Simulation summary

[LDA] cubic AuSn2(111) surface [Fm-3m, #225], 3.9 Å slab: DOS within ~0.2 eV of E_F = 0.573 states/eV per atom
[PBEsol] cubic Ag2O [Pn-3m], (111) surface, 5.4 Å film: electron affinity χ = 4.7 eV
[r2SCAN] TaW2 [Fmmm], (001) surface, 13.5 Å film (remark: doubtful: it includes the strain energy of another functional's geometry): surface energy γ = 3.5 J/m²
[PBE] GaSb (gallium antimonide), (110) surface slab, thickness ~9 Å, P replacing the outermost Sb atoms: average nearest-neighbor distance ⟨d_NN⟩ = 2.487 angstrom, separation of the outermost nuclei along the surface normal = 6.358 angstrom, substituent–host nearest-neighbor distance in the film = 2.382 angstrom
[HSE06@PBE] SbSBr [Pnma], Se substituting for S, 1 in 8: theoretical largest eigenvalue gap in the neighborhood of the Fermi level = 2.223 eV, theoretical HOMO-LUMO gap = 2.223 eV [experiment: undoped SbSBr (SbSI type, Pnma): band gap = 2.22 eV]
[MACE-MPA-0 (machine-learned potential)] rhombohedral ordered AlAs0.5Sb0.5 [R3m, #160], As(Sb) (q = 0), 28-atom cell, chemical potentials of the pure elements: E_form = -0.7 eV
[MACE-MPA-0 (machine-learned potential)] antifluorite potassium telluride, I(Te), 1/8 substitution: ΔE_sub = -0.1 eV
[SCAN] MgMnS2 [Cm] (remark: not the ground state): theoretical energy band gap = 1.2 eV
[vdW-DF-C09] Ba2TiPbO6 [P4mm], neutral Ba vacancy, 30-atom cell, from the pure elements (remark: doubtful: it includes the strain energy of another functional's geometry): E_form = 10.1 eV
[PBEsol] tetragonal CdSnS2(110) surface [P4/mmm, #123], 5.6 Å slab: average nearest-neighbor distance ⟨d_NN⟩ = 2.600 angstrom, vertical distance between the film's topmost and bottommost nuclei = 3.003 angstrom, minimum distance between any two atoms = 2.560 angstrom
[r2SCAN+D3(BJ)] tetragonal Cd3SSe2(100) surface [I-4m2, #119], 8.6 Å slab: ionisation energy = 6.0 eV
[PW91] CoNiSi4 [P4/mmm], (101) surface, 12.3 Å film (remark: doubtful: it includes the strain energy of another functional's geometry): surface energy γ = 1.3 J/m²